Calculated properties

With r²SCAN+rVV10 + harmonic transition-state theory on rescaled rev-vdW-DF2 geometries and vibrations, we obtain for Cl migration toward the interior of RuAl at its Al/Ru-terminated (110) facet (Cl at 1.3 atoms/nm², initial state the most stable surface site, final state the most stable site 2.15–4.3 Å beneath the surface) (remark: not checked against measurements; the slab may have a lower magnetic state; the saddle leads to a state with a displaced host atom) a log10 of the rate constant in s⁻¹ (200 °C) of -65.1, a log10 of the rate constant in s⁻¹ (300 °C) of -51.7 and a log10 of the rate constant in s⁻¹ (400 °C) of -42.2.

Calculations on the reaction Ca* + 2 HCl(g) + CO(g) → Ca vacancy holding 2 H + CaCl2(CO)(g) at a top Ca atom (originally bonded to 5 O) on pristine CaO(100) surface (cell area 1.37 nm²) with rev-vdW-DF2//r²SCAN+rVV10 (remark: not checked against measurements) yield an overall reaction energy per atom removed of -0.14 eV.

Calculations on the reaction Zn-O + HCl → Zn-Cl + H-O of one molecule with one Zn-O bond in vitreous ZnSnO3 (average of 2 typical bonds) with r²SCAN+rVV10 (remark: this method missed its lab check on reaction energies; a learned potential made the glass; the search is unsure in glasses with a metal; many such bonds gave no path; at some sites the attacked bond doesn't fully break; at some sites the energy may include a settling of the glass) yield a reaction energy (from the free gas and the empty glass, negative if favourable) of 0.54 eV.

Calculations on an O atom (bonded to 3 Ga; 2.99 Å from the defect) at an O vacancy holding two H (charge +2; as one H on metal and a hydroxyl; the missing O was bonded to 3 Ga; nearest metals Ga at 1.9 Å, Ga at 2.3 Å, Ga at 2.5 Å, Ga at 2.7 Å and Ga at 2.9 Å) in amorphous-phase Ga2O3 with HSE06 on r²SCAN geometries (remark: such values missed their lab check; a learned potential made the glass) yield a quadrupole coupling C_Q of ¹⁷O of 5.90 MHz.

With DFT (r2SCAN), we obtain for an O atom (bonded to 3 In; 2.85 Å from the defect) at an O vacancy (charge 0; the missing O was bonded to 2 In and 1 Ga; nearest metals Ga at 1.5 Å, In at 1.9 Å, In at 2.4 Å, In at 3.2 Å and Ga at 3.3 Å) in a-In-Ga-O (cation ratio In:Ga = 2:1) (remark: such values missed their lab check; a learned potential made the glass) a quadrupole coupling C_Q of ¹⁷O of 4.78 MHz and a field-gradient asymmetry η of 0.29.

With ωB97X-V, we obtain for the transition state for gas-phase ligand exchange between W(CH3)6 and BH3 to give WH(CH3)5 and BH2CH3 (S = 0 pathway) a magnitude of the imaginary frequency of 131 cm-1 and a total Hirshfeld charge on the first reactant's atoms of 0.09 e.

With DFT (r2SCAN), we obtain for an In atom (with a share of the trapped electrons; neighbours O at 2.06, 2.13, 2.15 and 2.45 Å; nearest metal Ga at 2.82 Å; 1.82 Å from the defect) at an O vacancy (charge 0; the missing O was bonded to 2 In and 2 Ga; nearest metals Ga at 1.5 Å, In at 1.8 Å, In at 2.2 Å, Ga at 2.5 Å and Ga at 3.7 Å) in a-In-Ga-O (cation ratio In:Ga = 1:2) (remark: such values missed their lab check, which had only other elements; a learned potential made the glass) a quadrupole coupling C_Q of ¹¹⁵In of 358 MHz and a field-gradient asymmetry η of 0.61.

Calculations on the reaction [Pt(OH)4(H2O)2] + C2H4O2 ⇌ [Pt(C2H3O2)(OH)3(H2O)2] + H2O in aqueous solution (ligand, in any protonation state: acetate) with PBE0-D3(BJ)/SMD//B3LYP-D4 with no outer waters (remark: not checked against measurements, and ωB97M-V/SMD's mean absolute error on binding constants is 9.3 log units) yield a log10 of the equilibrium constant at 25 °C of 7.1.

With r²SCAN molecular dynamics, we obtain for one impact of a neutral 50 eV Ar atom on H/Si(111) at 1 ML on top Si sites with 5.2 H atoms per nm² swapped for Cl (impinging along the normal, aimed 0.1 Å from the highest Si, with the line 0.10 Å from an H atom 1.5 Å over the top and 0.10 Å from an Si atom in the top level, surface at 0 K) (remark: one trajectory, not a mean) a greatest depth of the Ar (below the host's highest atom, negative above it) of 1.40 Å, a closest approach of the projectile to any H atom of 1.11 Å, a closest approach of the projectile to any Si atom of 1.62 Å, a greatest recoil energy of any of the slab's Si atoms of 22.11 eV, a greatest recoil energy of any of the slab's Cl atoms of 0.22 eV and a greatest recoil energy of any of the slab's H atoms of 13.82 eV.

Calculations on the bimolecular gas-phase O-transfer step from Pt(CH3)2(CO) + N2O to PtO(CH3)2(CO) + N2 with transition-state theory with Eckart tunneling on CCSD(T)//ωB97X-D3(BJ) (remark: the same calculation in ωB97M-V missed its lab check on rates; a lower saddle may exist; a far lower saddle may exist; its basis overbinds saddles with such heavy atoms, so the barrier is probably too low) yield a log10 of the rate constant in cm³ molecule⁻¹ s⁻¹ (100 °C, high-pressure limit) of -29.7, a log10 of the rate constant in cm³ molecule⁻¹ s⁻¹ (200 °C, high-pressure limit) of -26.1, a log10 of the rate constant in cm³ molecule⁻¹ s⁻¹ (300 °C, high-pressure limit) of -23.8 and a log10 of the rate constant in cm³ molecule⁻¹ s⁻¹ (400 °C, high-pressure limit) of -22.1.

With r²SCAN on HSE06 geometries, we obtain for Ir on Ga's site in zinc-blende GaAs (F-43m) (charge +1, spin 1/2, about C3v symmetry, nucleus: Ga with 4 As at 2.45 to 2.46 Å, 8.07 Å from the atom with the most spin, mean of 3 alike) (remark: sensitive to the k-mesh) a net spin on the atom (in its Voronoi cell) of 0.005 electrons.

Calculations on the reaction of Ga(CH3)(OH)2 with H2O to form Ga(OH)3 and CH4 in the gas phase with ωB97M-V//ωB97X-D3(BJ) yield a Eckart tunneling factor at the highest transition state (100 °C) of 4.9, a Eckart tunneling factor at the highest transition state (200 °C) of 2.4, a Eckart tunneling factor at the highest transition state (300 °C) of 1.8 and a Eckart tunneling factor at the highest transition state (400 °C) of 1.5.

With PBEsol ΔSCF on r²SCAN+rVV10 geometries, we obtain for an O atom (in C2H3O2; bonded to C, and to Al of the surface) of reacted acetic acid (split into C2H3O2 (on Al) and H (on O)) on AlN(0001) surface with 3/4 of the topmost Al atoms terminated by OH and the remaining 1/4 by H2O (surface coverage 1.00 nm⁻²) (remark: its lab check passed, but had no case like this; the slab has an unscreened polarization field; the surface is metastable, as it has a lower form; the slab's own field lowers the top's lines by roughly 0.55 eV against the substrate's; other products may be lower) a core-level O 1s binding energy (from the vacuum level of the adsorbate-free surface, calibrated to one measured line) of 537.29 eV.

With HSE06 on r²SCAN geometries, we obtain for a Ga atom (bonded to 4 O at 1.81 to 1.95 Å) in a-Ga-Zn-O (cation ratio Ga:Zn = 5:1) (defect-free, melt-quenched sample 7) (remark: such values missed their lab check; a learned potential made the glass) a quadrupole coupling C_Q of ⁷¹Ga of 29.0 MHz.

Calculations on an O atom (bonded to 1 Ga and 3 Zn at 1.92 to 2.01 Å) in amorphous indium gallium zinc oxide with an atomic ratio of In:Ga:Zn = 1:2:1 (defect-free, melt-quenched sample 5) with HSE06 on r²SCAN geometries (remark: such values missed their lab check; a learned potential made the glass) yield a quadrupole coupling C_Q of ¹⁷O of 2.35 MHz.

With DFT (r2SCAN), we obtain for an O atom (bonded to 3 In and 1 Ga; 2.98 Å from the defect) at interstitial H (charge -1; as H on metal; nearest metals Zn at 1.6 Å, In at 1.9 Å, In at 3.1 Å, In at 3.3 Å and Zn at 3.5 Å) in amorphous indium gallium zinc oxide with an atomic ratio of In:Ga:Zn = 2:1:3 (remark: such values missed their lab check; a learned potential made the glass; usually not the lowest form at this charge) a quadrupole coupling C_Q of ¹⁷O of 3.34 MHz and a field-gradient asymmetry η of 0.57.